At the r2SCAN level, YAs15O24 (Pm) shows a holes' least distance to the next band, among the states near their edge of 0.09 eV, a hole mass in the lightest direction of 7.28 mₑ, a distance from the holes' edge to the other spin's of 0.00 eV and a holes' distance to the next band at their edge of 0.27 eV. According to r2SCAN+rVV10, Ho$_5$V$_2$O$_{12}$ (C2/m, no. 12) has a holes' least distance to the next band, among the states near their edge of 1.27 eV, a hole mass in the lightest direction of 1.26 mₑ, a distance from the holes' edge to the other spin's of 1.23 eV and a holes' distance to the next band at their edge of 1.33 eV.